Simulation summary

crystal & space group & system & functional & remark & result \\
\hline
amorphous Ga2O3 & - & O atom (neighbours Ga at 1.89 Å (which has 4 O), Ga at 1.95 Å (4 O), Ga at 1.99 Å (5 O); H at 1.54 Å; 1.54 Å from the defect) with the most spin in its sphere at interstitial H (charge 0; as H on metal; nearest metals Ga at 1.8 Å, Ga at 1.9 Å, Ga at 2.4 Å, Ga at 2.9 Å and Ga at 3.0 Å) & LAK on r2SCAN geometries & a learned potential made the glass; the structure isn't a minimum in HSE06; this form is never the stable one in HSE06 & local s spin magnetization inside the PAW sphere 0.019 electrons; p-electron spin moment of the atom within its PAW sphere 0.225 electrons \\
the reaction Ru(C6H6)* → Ru* + C6H6* on Ru(0001) & - & - & rev-vdW-DF2 & this method puts whole depositions too far uphill & reaction energy for separately adsorbed reactants and products -0.42 eV \\
La$_{2}$Si$_{2}$O$_{7}$ with an amorphous structure & - & reaction Si-O + H2O → Si-OH + H-O of one molecule with one Si-O bond, attack at Si with 4 O nearest neighbors, breaking a typical 1.64 Å bond to O, which has 1 Si and 2 La neighbors and bond angles of 95° and 118° with that bond & r2SCAN+rVV10 & barely checked against measurements; a learned potential made the glass; other bonds change too; probably about 0.2 eV too low, to judge by coupled cluster on molecules; the search is unsure in glasses with a metal; the highest of 3 saddles; includes the molecule's move from another atom, where it may react more easily; a higher saddle may lie on the way & activation energy relative to the molecule's lowest-energy state next to the bond 1.49 eV \\
reaction MoH2Cp2* → MoH2(cyclo[CCHCHCHCH])(Cp)* + H* on Mo(110) precovered with 1.7 (Cp) per nm² & - & surface cell area 1.75 nm² & harmonic transition-state theory on optB88-vdW//rev-vdW-DF2 & the same calculation in rev-vdW-DF2 missed its lab check on clean surfaces' barriers; may be too fast, as any rise to the separated fragments isn't counted & log10 k$_{f}$(200 °C) in s⁻¹ 3.6; log10 k$_{f}$(300 °C) in s⁻¹ 5.3; log10 k$_{f}$(400 °C) in s⁻¹ 6.4; common logarithm of the reaction probability per surface collision from the gas phase at 300 °C, layer blocking not included 0.0 \\
reaction chain-C6* → CCCCC* + C* on Al/Ni-terminated NiAl(110) & - & chain-C6: a chain of bare carbon atoms & rev-vdW-DF2 & this method missed its lab check & energy barrier for the surface reaction from the adsorbed initial state 1.46 eV \\
reaction CuCl* + BH2* → Cu* + BH2Cl* on Cu(111) & - & - & RPBE//rev-vdW-DF2 & this method puts whole depositions too far uphill & reaction energy for separately adsorbed reactants and products -0.03 eV \\
dangling bond on an N atom bonded to two Si atoms close to the interface of nitrided SiO$_{2}$ with Si(001) & - & 1.9 Å into the amorphous SiO2 from interface 2, total charge 0, reaction: N-H → bare N + H in a nearby bond & HISS & one path at one site in one model; not checked against measurements & activation energy of the forward reaction 4.16 eV; reverse activation energy 1.08 eV; reaction energy ΔE$_{r}$ (E$_{FS}$ − E$_{IS}$) 3.08 eV \\
amorphous InGaZnO4 & - & O atom (bonded to 1 In, 1 Ga and 1 Zn; 3.68 Å from the defect) at an O vacancy (charge 0; the missing O was bonded to 1 Ga and 3 Zn; nearest metals Ga at 1.5 Å, Zn at 1.5 Å, Zn at 2.6 Å, Zn at 2.7 Å and Ga at 3.6 Å) & HSE06 on r2SCAN geometries & such values missed their lab check; a learned potential made the glass & ¹⁷O quadrupolar coupling constant C_Q 5.11 MHz \\
methylated amorphous SiO2 (a model of SiOCH), with 2.8 Si-CH3 and 1.4 OH per nm² & - & reaction O-H* + Ru(EtCp)2 → O-Ru(EtCp)* + EtCpH (Ru(EtCp)2 = bis(ethylcyclopentadienyl)ruthenium) at a full inhibitor layer of benzoic acid (bound by PhCOOH + OH* → C7H5O2* + H2O; 0.7 per nm²), 1.45 nm² cell & optB88-vdW//r2SCAN+rVV10 & not checked against measurements; one patch of a glass that a learned potential made; the slab may have a lower form & reaction energy from the separated reactants to the adsorbed products 0.52 eV \\
polar orthorhombic HfO$_{2}$ (space group 29) with a cation-site Ti fraction of 6.25% & - & film orientation (111), biaxial strain 0%, one Hf$_{30}$Ti$_{2}$O$_{64}$ SQS, switching path: uniform, polar ↔ spacer layer swap & DFT-PBEsol & the same calculation in r2SCAN+rVV10 missed its lab check; real films switch at far lower fields & intrinsic coercive field from the maximum slope of the switching path, forward 11.6 MV/cm; theoretical intrinsic coercivity from the steepest slope of the polarization-reversal path, backward 11.6 MV/cm \\
the gas-phase dissociation SbEtCl2 → SbEtCl + Cl & - & - & r2SCAN-D4//ωB97X-D3(BJ) & not checked against measurements & bond cleavage energy at 0 K 3.48 eV \\
short-circuited Pt(001)/wurtzite AlN(0001)/Pt(001) capacitor & - & 8 cation layers thick, fcc Pt strained to match the film, abrupt interfaces, single domain, layers numbered along the polarization direction & r2SCAN+rVV10 & not checked against measurements & out-of-plane polar displacement of cations relative to anions in cation layer 7 0.59 Å; out-of-plane polar displacement of cations relative to anions in cation layer 8 0.62 Å \\
clean CoO(100) & - & reaction Co(HCOO)* + HCOOH(g) → Co(HCOO)2* + H* (on O) at a top Co atom (originally bonded to 5 O), 1.42 nm² surface cell & HSE06-D3(BJ)//r2SCAN+rVV10 & not checked against measurements; a structure isn't fully relaxed & energy of reaction for ligand uptake -0.95 eV \\
amorphous In-Ga-Zn oxide (In:Ga:Zn = 2:1:1) & - & In atom (bonded to 6 O; 3.86 Å from the defect) at an O vacancy (charge 0; the missing O was bonded to 1 In, 1 Ga and 2 Zn; nearest metals In at 1.5 Å, Ga at 1.8 Å, Zn at 1.8 Å, Zn at 2.8 Å and Ga at 3.7 Å) & DFT-r2SCAN & such values missed their lab check, which had only other elements; a learned potential made the glass & ¹¹⁵In quadrupolar coupling constant C_Q 148 MHz; quadrupolar asymmetry 0.32 \\
intermediate in the aqueous cleavage of the Si-C bond of Si(OH)3-CH2SiH3 (a cluster model of SiC or SiCO) by OH⁻ & - & 3 further explicit waters, etchant at 1 mol/L, associative path; at this point: adduct & B3LYP-D4/C-PCM & - & silicon–carbon separation along the bond to the leaving group 1.890 Å \\
Pd & Fm-3m & C trapped at a vacancy, C next to 5 Pd & DFT-r2SCAN & run without spin, though r2SCAN would give the crystal moments & C vibrational energy ħω (lowest of three modes, frozen host lattice) 60 meV; energy quantum of the second-highest of the three localised carbon vibrations with the host held fixed 72 meV; highest C vibrational frequency ħω in the rigid-lattice approximation 72 meV \\
multilayer WS$_{2}$ with 4 layers in AbA/BcB/CaC/BcB registry & - & site order: bottom to top, uppercase = anion & rev-vdW-DF2 with spin-orbit coupling & not checked against measurements & calculated electronic band gap 0.99 eV \\
CCHCHC adsorbed on Si-terminated C54-TiSi2(111) & - & - & rev-vdW-DF2 & this method missed its lab check; the surface itself rearranges & formation energy referenced to gas-phase CH$_{4}$ and H$_{2}$ 5.17 eV \\
a C dangling bond (backed by three Si, a C adatom on the hollow site) near the interface of SiO2 on the polar faces of 4H-SiC (model 3) & - & 0.4 Å into the amorphous SiO2 from interface 1, the Si face, (0001), of 4H-SiC against SiO2 & DFT-r2SCAN & one site in one model; the same calculation in HSE06 missed its lab check & effective correlation energy U_eff at charge state 0 1.93 eV \\
gas-phase reaction HF + SiH(OSiH3)3 → H2 + SiF(OSiH3)3 & - & second reactant: a molecular model of a hydride; surface modeled: silica & transition-state theory with Eckart tunneling on ωB97M-V//ωB97X-D3(BJ) & not checked against measurements & log10 P$_{rxn}$ (per collision, T = 100 °C, high-pressure limit) -19.6; log10 P$_{rxn}$ (per collision, T = 200 °C, high-pressure limit) -16.3; log10 P$_{rxn}$ (per collision, T = 300 °C, high-pressure limit) -14.1; log10 P$_{rxn}$ (per collision, T = 400 °C, high-pressure limit) -12.6 \\
gas-phase reaction TaH(OMe)4 → Ta(OMe)3 + MeOH & - & - & CCSD(T)//PBE0-D3(BJ) & not checked against measurements & reaction enthalpy at 298 K 241.3 kJ/mol \\
ZnO & P6$_{3}$mc, hexagonal & (0001) intrinsic stacking fault of type I1 with an Cu interstitial, q = +1 & DFT-r2SCAN & - & net atomic charge of Cu from Bader analysis, lowest-energy site in the fault 0.59 e; nearest-neighbour distance of Cu at the lowest-energy site in the fault 1.799 Å; QTAIM charge of Cu at a site remote from the fault 0.58 e; shortest bond length of Cu in the bulk-like region away from the fault 1.788 Å \\
polar orthorhombic Pca2₁ Hf$_{0.5}$Zr$_{0.5}$O$_{2}$ with La on an Hf site paired with a vacant O site at the 180° domain wall on (010) & - & tetragonal distortion in antiphase across a Pbca-like boundary, polar layers not offset, cation planes alternating along the c axis, net charge +1, pair at nonpolar parent coordinates (0, 0, 0) and (-0.25, -0.25, 0.25), O site of coordination number 3, 53 Å² of boundary per pair, boundary motion with O traversing the cation plane & r2SCAN+rVV10 & not checked against measurements & domain-wall propagation barrier in the absence of the defect, at equal wall area 0.743 eV \\
reaction Al(CH3CH(CH2)CH3)* + H* → Al* + CH3CH(CH3)CH3* on Al-terminated γ-TiAl(110) & - & - & rev-vdW-DF2 & - & Al–C distance in the transition state, breaking bond 2.23 Å; C···H distance in the TS geometry (bond making) 1.52 Å; TS imaginary mode frequency with a frozen slab (absolute value) 1376 1/cm; E$_{ZPE}$(TS) − E$_{ZPE}$(IS) -0.04 eV \\
amorphous indium zinc oxide with an atomic In:Zn ratio of 1:2 & - & O atom (bonded to 4 Zn at 1.96 to 2.24 Å), no defects, quench #2 & r2SCAN with semicore states & such values missed their lab check; a learned potential made the glass & ¹⁷O quadrupolar coupling constant C_Q -2.87 MHz \\
amorphous Si2N2O & - & one Ne atom & transition-state theory on PBE0-D3(BJ) on r2SCAN+rVV10 geometries & not checked against measurements; a learned potential made the glass; uncertain by an order of magnitude or more; a real film may be far more permeable & log10 of the permeation coefficient in mol/(m·s·Pa) (low-pressure limit, 25 °C, median of 5 cells) -46.9; log10 of the permeation coefficient in mol/(m·s·Pa) (low-pressure limit, 200 °C, median of 5 cells) -34.8; log10 of the permeation coefficient in mol/(m·s·Pa) (low-pressure limit, 400 °C, median of 5 cells) -28.6; log10 of the permeation coefficient in mol/(m·s·Pa) (low-pressure limit, 900 °C, median of 5 cells) -22.4 \\
perovskite SrTiO3 with 4 Zr for Ti in 8 formula units & - & one quasi-random cell, stress-free & r2SCAN+rVV10 & not checked against measurements & total energy minus the combined energy of 0.5 SrTiO$_{3}$ and 0.5 SrZrO$_{3}$, each in the perovskite structure 93.1 meV per formula unit \\
reaction H$_{2}$* + F* → HF* + H* on N/Ti-terminated TiN(100) & - & - & rev-vdW-DF2 & freeing the products takes more than this barrier; DFT didn't follow the whole path; a reactant or product has no intact minimum & breaking H–H bond length in the transition state 1.11 Å; H···F distance in the TS geometry (bond making) 1.15 Å; TS imaginary mode frequency with a frozen slab (absolute value) 750 1/cm; q$_{Bader}$(ads) at the TS -0.72 e; E$_{ZPE}$(TS) − E$_{ZPE}$(IS) -0.06 eV \\
(001)-oriented ferroelectric BaTiO$_{3}$ film (P4mm) sandwiched between short-circuited rhodium-terminated RhAl(001) electrodes & - & 17 cation layers, TiO$_{2}$-terminated, CsCl-type RhAl strained to match the film, abrupt interfaces, single domain, layers numbered from the interface the polarization points away from & r2SCAN+rVV10 & not checked against measurements; the electrode is strained by up to 5.7% & out-of-plane polar displacement of cations relative to anions in cation layer 1 0.08 Å; out-of-plane polar displacement of cations relative to anions in cation layer 2 0.08 Å; out-of-plane polar displacement of cations relative to anions in cation layer 3 0.12 Å; out-of-plane polar displacement of cations relative to anions in cation layer 4 0.09 Å; out-of-plane polar displacement of cations relative to anions in cation layer 5 0.11 Å; out-of-plane polar displacement of cations relative to anions in cation layer 6 0.09 Å \\
reactant complex of the gas-phase reaction HfCpCl3 + cyclo[NHSiH2NHSiH2] → Hf(NHSiH2NHSiH2Cl)CpCl2 & - & singlet; second reactant: a molecular model of a silazane ring of two Si; surface modeled: silicon nitride & ωB97X-D3(BJ) & - & d(Si–Cl) for the bond formed by the reaction 3.35 Å; Si–Cl Mayer BO (bond made in the reaction) 0.04 \\
thermal ALD of RhSi on Si-terminated MnP-type RhSi(011) (axes b < a < c) from Rh(C2H4)2Cp, then SiH4, then H2 & - & doses: 10 Pa for 2 s then 100 Pa for 10 s then 100 Pa for 10 s, with 5 s purges & a mean-field microkinetic model on optB88-vdW//rev-vdW-DF2 (worse than guessing on published processes) & this model missed its lab check; the model has no sink for the precursor's carbon, so any that stays limits growth; no growth of RhSi, with solid SiC favoured; that may be false, as this functional puts deposition too far uphill & net growth per cycle (GPC) of Rh at 100 °C 0.00 atoms/nm²; net growth per cycle (GPC) of Si at 100 °C 0.00 atoms/nm²; net growth per cycle (GPC) of Rh at 200 °C 0.00 atoms/nm²; net growth per cycle (GPC) of Si at 200 °C 0.00 atoms/nm² \\
reactant complex of the gas-phase ligand exchange Cu(acac)2 + Zn(C2H5)2 → Cu(C2H5)(acac) + Zn(C2H5)(acac) & - & doublet; acac: acetylacetonate & ωB97X-D3(BJ) & - & d(Zn–O) for the bond formed by the reaction 2.35 Å; Zn–O Mayer BO (bond made in the reaction) 0.07 \\